{"compound": "Fe₄Y₃HoGe₈O₂₈", "space_group": "P1", "method": "DFT (PBEsol)", "remark": "4f moments left out", "largest atom-resolved magnetic moment [μB]": 3.67, "μ_0M [T]": 0.00, "energy gain of the FM state over the most stable alternative spin configuration [meV per magnetic atom]": -53}
{"compound": "V₅Mg₈O₁₆", "space_group": "C2/m", "method": "r2SCAN+U", "remark": "the magnetic order is undecided", "largest atom-resolved magnetic moment [μB]": 1.50, "μ_0M [T]": 0.00, "energy gain of the FM state over the most stable alternative spin configuration [meV per magnetic atom]": -37}
{"compound": "MnTaOF₅·4H₂O", "space_group": "P2₁", "method": "r2SCAN+U+rVV10", "remark": "the magnetic order is undecided", "largest atom-resolved magnetic moment [μB]": 4.20, "μ_0M [T]": 0.29, "energy gain of the FM state over the most stable alternative spin configuration [meV per magnetic atom]": -1}
{"compound": "IrNiCa", "space_group": "Imma", "method": "r2SCAN meta-GGA", "remark": "the magnetic order is undecided", "largest atom-resolved magnetic moment [μB]": 0.15, "μ_0M [T]": 0.05, "abs(P(E_F)) [%]": 7, "energy gain of the FM state over the most stable alternative spin configuration [meV per magnetic atom]": 1}
{"compound": "BiGdSr", "space_group": "P4/nmm", "method": "r2SCAN+rVV10", "remark": "the magnetic order is undecided", "largest atom-resolved magnetic moment [μB]": 7.77, "μ_0M [T]": 0.98, "abs(P(E_F)) [%]": 11, "energy gain of the FM state over the most stable alternative spin configuration [meV per magnetic atom]": 4}
{"compound": "W₁₂GaIn₁₁O₄₈", "space_group": "Cmmm", "method": "r2SCAN+U", "remark": "the magnetic order is undecided", "largest atom-resolved magnetic moment [μB]": 0.45, "μ_0M [T]": 0.00, "energy gain of the FM state over the most stable alternative spin configuration [meV per magnetic atom]": 0.0}
{"compound": "Sr₇Zr₈SbB₁₆O₄₈", "space_group": "P1̄", "method": "DFT (PBEsol)", "remark": "the magnetic order is undecided", "largest atom-resolved magnetic moment [μB]": 0.24, "μ_0M [T]": 0.01}
{"compound": "Pb23Sn8NbTe32", "space_group": "Cm", "method": "r2SCAN+rVV10", "remark": "the magnetic order is undecided", "largest atom-resolved magnetic moment [μB]": 2.08, "μ_0M [T]": 0.02, "abs(P(E_F)) [%]": 36, "energy gain of the FM state over the most stable alternative spin configuration [meV per magnetic atom]": 2}
{"compound": "Heusler SnCrRu₂", "method": "r2SCAN meta-GGA", "largest atom-resolved magnetic moment [μB]": 2.57, "μ_0M [T]": 0.00, "abs(P(E_F)) [%]": 0.00, "energy gain of the FM state over the most stable alternative spin configuration [meV per magnetic atom]": -65}
{"compound": "Sr16Cu7CrO28", "space_group": "P1", "method": "r2SCAN+U", "remark": "the magnetic order is undecided", "largest atom-resolved magnetic moment [μB]": 1.58, "μ_0M [T]": 0.05, "energy gain of the FM state over the most stable alternative spin configuration [meV per magnetic atom]": 0.0}
{"compound": "Sn₇Ag₂₄Fe", "space_group": "Imm2", "method": "r2SCAN meta-GGA", "largest atom-resolved magnetic moment [μB]": 3.25, "μ_0M [T]": 0.07, "abs(P(E_F)) [%]": 7, "energy gain of the FM state over the most stable alternative spin configuration [meV per magnetic atom]": 8}
{"compound": "InPu₂", "space_group": "P6₃/mmc", "method": "r2SCAN meta-GGA", "largest atom-resolved magnetic moment [μB]": 5.55, "μ_0M [T]": 0.00, "abs(P(E_F)) [%]": 0.00, "energy gain of the FM state over the most stable alternative spin configuration [meV per magnetic atom]": -13}
{"compound": "IrNiMg", "space_group": "Imma", "method": "r2SCAN meta-GGA", "remark": "the magnetic order is undecided", "largest atom-resolved magnetic moment [μB]": 0.05, "μ_0M [T]": 0.02, "abs(P(E_F)) [%]": 0.00, "energy gain of the FM state over the most stable alternative spin configuration [meV per magnetic atom]": 0.0}
{"compound": "K2NiF4-type VSr₂O₄", "method": "r2SCAN+U", "largest atom-resolved magnetic moment [μB]": 0.77, "μ_0M [T]": 0.00, "energy gain of the FM state over the most stable alternative spin configuration [meV per magnetic atom]": -11}
{"compound": "CoHg₁₁Mg₄S₁₆", "space_group": "I4̄2m", "method": "r2SCAN+rVV10", "largest atom-resolved magnetic moment [μB]": 2.36, "μ_0M [T]": 0.00, "energy gain of the FM state over the most stable alternative spin configuration [meV per magnetic atom]": -2}
{"compound": "V₁₂PbSr₃O₃₂", "space_group": "C2/m", "method": "r2SCAN+U", "remark": "the magnetic order is undecided", "largest atom-resolved magnetic moment [μB]": 0.77, "μ_0M [T]": 0.07, "energy gain of the FM state over the most stable alternative spin configuration [meV per magnetic atom]": 0.0}